Computed values

1. SrCuSb (strontium copper antimonide) (P6_3/mmc), Vac_Sr^{0} defect, 24-atom supercell, elemental reference states: r2SCAN meta-GGA energy of formation 3.64 eV
2. Hf4CN2 (I-4m2), Vac_N^{0} defect (site 1 of 2), 35-atom supercell, elemental reference states: DFT (PBE) energy of formation 2.97 eV
3. Ge2Si7C3 (Cm), neutral Ge-on-C antisite (site 1 of 3), 36-atom cell, from the pure elements: DFT-LDA (remark: doubtful: it includes the strain energy of another functional's geometry) energy of formation -1.23 eV
4. GeSi2N4 (I-42d), Si_Ge^{0} defect, 28-atom supercell, elemental reference states: MACE-MPA-0 (machine-learned potential) energy of formation -2.30 eV